Simulation summary

rhombohedral Bi2Se3, substitutional Br on the Se site, 6c Wyckoff site, 3-fold coordinated by bismuth at 2.85 Å on average, optimal growth conditions for incorporation, bromine and selenium chemical potentials of -1.17 and -0.73 eV relative to the pure elements by r²SCAN+rVV10 with HSE06 band edges + a hydrogenic model with r²SCAN's band mass (remark: not checked against measurements) → energy of formation for net charge 0 with the electron chemical potential at the VBM 0.33 eV
Al4Sb3As (space group P-43m, No. 215), interstitial K atom, chemically ordered alloy, growth conditions giving the lowest formation energy, Δμ(K) = -0.99 eV with respect to elemental K by r²SCAN+rVV10 with HSE06 band edges (remark: a lower state may be missing; not checked against measurements) → energy of formation for net charge +1 with the electron chemical potential at the VBM 1.38 eV, formation energy with the Fermi level at midgap 2.10 eV
stibnite Sb2S3 (space group Pnma, No. 62), interstitial As atom, μ_i = μ_i(pure element) for every species by HSE06 (remark: a lower state may be missing; an unsure finite-size correction; not checked against measurements) → energy of formation for net charge +5 with the electron chemical potential at the VBM -1.65 eV
hafnon (HfSiO4), interstitial As atom, μ_i = μ_i(pure element) for every species by HSE06 (remark: a lower state may be missing; not checked against measurements) → energy of formation for net charge -5 with the electron chemical potential at the VBM 37.76 eV
A-type La2O3, substitutional Ir on the La site, under the most favourable growth conditions for the dopant, Δμ_Ir = 0 eV and Δμ_La = -6.75 eV relative to the elemental phases by r²SCAN with HSE06 band edges (remark: not checked against measurements) → energy of formation for net charge -2 with the electron chemical potential at the VBM 7.73 eV, energy of formation for net charge -3 with the electron chemical potential at the VBM 12.09 eV, formation energy with the Fermi level at midgap 1.98 eV
2H-MoTe2 (space group P63/mmc, No. 194), substitutional B on the Mo site, under the most favourable growth conditions for the dopant, Δμ_B = -0.23 eV and Δμ_Mo = -0.92 eV relative to the elemental phases by r²SCAN+rVV10 with HSE06 band edges (remark: not checked against measurements) → energy of formation for net charge +1 with the electron chemical potential at the VBM 3.24 eV, energy of formation for net charge 0 with the electron chemical potential at the VBM 3.34 eV, energy of formation for net charge -1 with the electron chemical potential at the VBM 3.95 eV, formation energy with the Fermi level at midgap 3.34 eV
zircon (ZrSiO4), substitutional Ir on the Si site, under the most favourable growth conditions for the dopant, Δμ_Ir = -0.66 eV and Δμ_Si = -7.11 eV relative to the elemental phases by r²SCAN with HSE06 band edges (remark: not converged with the cell's size; an unsure finite-size correction; not checked against measurements) → energy of formation for net charge -4 with the electron chemical potential at the VBM 22.29 eV
Zn2SnO4 (space group P4122, No. 91), substitutional W on the Zn site, site 4a, first shell 6 × O at 2.13 Å on average, in the dopant's best-case growth limit, with W at -1.16 eV and Zn at -0.48 eV versus their elemental reference phases by r²SCAN with HSE06 band edges (remark: a lower state may be missing; an unsure finite-size correction; not checked against measurements) → energy of formation for net charge +4 with the electron chemical potential at the VBM -7.06 eV, energy of formation for net charge +3 with the electron chemical potential at the VBM -5.74 eV, formation energy with the Fermi level at midgap -0.84 eV